{"formula": "tetragonal MgTaBi", "sg": "P4/nmm", "xc": "HSE", "remark": "doubtful: it includes the strain energy of another functional's geometry", "heat of formation [eV per atom]": 0.0}
{"formula": "monoclinic Au8Zn2Mg", "sg": "C2/m", "xc": "SOGGA11", "DOS within ~0.4 eV of E_F [states/eV per atom]": 0.257}
{"formula": "Li2GaMnSe4", "sg": "P2/m", "xc": "r²SCAN", "net magnetic moment μ [μ_B/atom]": 0.5}
{"formula": "Hf2Co4MgZn", "sg": "Amm2", "xc": "HISS", "DOS within ~0.2 eV of E_F [states/eV per atom]": 0.046}
{"formula": "FrCsMnF5", "sg": "Pmmm", "xc": "GGA-PBEsol", "remark": "doubtful", "electron effective mass [mₑ]": 7.16}
{"formula": "tetragonal Ni9GeSb2", "sg": "P4/mmm", "xc": "PET-OMat-S (machine-learned potential)", "volume [Å3/atom]": 12}
{"formula": "tetragonal TaRh4Al5", "sg": "P4/mmm", "xc": "PET-OMAD-S (machine-learned potential)", "lowest Γ-point phonon frequency excluding acoustic modes (imaginary reported as negative) [cm⁻¹]": 70.35}
{"formula": "tetragonal Sr2NiSeO6", "sg": "I4/m", "xc": "r²SCAN", "remark": "not the ground state", "crystallographic density D_x [g/cc]": 5.902, "⟨d_NN⟩ [Å]": 1.993, "a [Å]": 5.423, "c lattice constant [Å]": 7.825, "mean bond length between the Se site and its 6 nearest neighbours [Å]": 1.816}
{"formula": "W2VReS8", "sg": "Imm2", "xc": "rev-vdW-DF2", "electron effective mass [mₑ]": 0.76}
{"formula": "tetragonal Ti3NbFe2", "sg": "P4/mmm", "xc": "HSE", "DOS within ~0.2 eV of E_F [states/eV per atom]": 0.365, "isotropic shear modulus μ (Hill approximation) [GPa]": 105.1, "Young's modulus (Voigt–Reuss–Hill average) [GPa]": 264.7, "C11 [GPa]": 375.6, "C12 [GPa]": 80.72, "C13 [GPa]": 108.8}
{"formula": "Mg3BN3", "sg": "P4/mmm", "xc": "PET-MAD-S 1.6 (machine-learned potential)", "C44 [GPa]": 22.67, "Voigt-Reuss-Hill Poisson ratio ν_VRH": 0.301, "polycrystalline longitudinal sound velocity [km s⁻¹]": 8.268, "v_t (polycrystal) [km s⁻¹]": 4.413, "Debye temperature derived from elastic moduli [K]": 666.2}
{"formula": "MgZn5Se6", "sg": "P-62m", "xc": "r²SCAN", "hole effective mass (harmonic mean over directions) [mₑ]": 0.297}
{"formula": "tetragonal In2GaAlS4", "sg": "I-4", "xc": "LDA", "remark": "doubtful: it includes the strain energy of another functional's geometry", "heat of formation [eV per atom]": -0.7}
{"formula": "monoclinic AuAsSe4", "sg": "C2/c", "xc": "HSE", "calculated band gap [eV]": 1.2}
{"formula": "tetragonal Fe3Co3Pt2Ni2", "sg": "P4mm", "xc": "MACE-MPA-0 (machine-learned potential)", "volume [Å3/atom]": 12}
{"formula": "Mg4Sb2S", "sg": "I4/mmm", "xc": "r²SCAN+SOC", "hole effective mass (harmonic mean over directions) [mₑ]": 0.234}